With optB88-vdW, we obtain for Au₂Si [Cmc2₁, No. 36] (remark: doubtful: it includes the strain energy of another functional's geometry) an energy relative to the Fm3̄m phase of 14.32 meV per atom. With HSE06, we obtain for HfGe [Cmcm] (remark: doubtful: it includes the strain energy of another functional's geometry) an energy relative to the Fm3̄m phase of -18.40 meV per atom. With HSE06, we obtain for Al₂Pd [P6̄2m, No. 189] (remark: doubtful: it includes the strain energy of another functional's geometry) an energy relative to the Fm3̄m phase of 16.19 meV per atom. Calculations on AuBa₂P [R3m, No. 160] with WC (remark: doubtful: it includes the strain energy of another functional's geometry) yield an energy relative to the Fm3̄m phase of 74.30 meV per atom. Calculations on Sr2AuSb [Amm2] with TPSS yield an energy relative to the Fm3̄m phase of 55.52 meV per atom. With LDA, we obtain for Mg₂Ge [P6̄2m, No. 189] (remark: doubtful: it includes the strain energy of another functional's geometry) an energy relative to the Fm3̄m phase of 53.65 meV per atom. With PBEsol, we obtain for GaCu₂Ti [F4̄3m, No. 216] an energy relative to the Fm3̄m phase of 53.77 meV per atom and a VRH Poisson's ratio of 0.360. Calculations on Rb₂O [R3̄m, No. 166] with SevenNet-l3i5 (machine-learned potential) yield an energy relative to the Fm3̄m phase of -14.71 meV per atom. With WC, we obtain for AgAuMg₂ [I4̄m2, No. 119] (remark: doubtful: it includes the strain energy of another functional's geometry) an energy relative to the Fm3̄m phase of 45.73 meV per atom. With LDA (VWN), we obtain for AlPd₂Hf [I4/mmm, No. 139] (remark: doubtful: it includes the strain energy of another functional's geometry) an energy relative to the Fm3̄m phase of 0.11 meV per atom.